First-principles data

Within r²SCAN, a Zn atom (bonded to 4 O; 1.79 Å from the defect) at an O vacancy (charge +2; the missing O was bonded to 1 In, 1 Ga and 2 Zn; nearest metals Zn at 1.8 Å, Zn at 1.8 Å, Ga at 2.7 Å, In at 3.0 Å and Zn at 3.0 Å) in amorphous InGaZnO4 (cooled at 3 K/ps) (remark: such values missed their lab check; a learned potential made the glass; includes a lasting rearrangement of the glass) is found to have a quadrupole coupling C_Q of ⁶⁷Zn of -20.4 MHz and a field-gradient asymmetry η of 0.46.